When the recoil ejection of F from the surface of initially bare MgO(100), then modified (O replaced by 2 F: 0.7 per nm²) (kick along the outward normal to the F atom, which has 5 F-Mg bonds to the surface and lies 1.86 Å below the highest atom, 1.41 nm² cell at 0 K) is calculated with r²SCAN molecular dynamics (remark: not checked against measurements; a weaker kick sends it skimming sideways, and might free it in the end), the energy threshold for recoil-induced ejection (E_thr) is 14.6 eV and the threshold recoil energy as a multiple of the removal energy without relaxation is 1.94.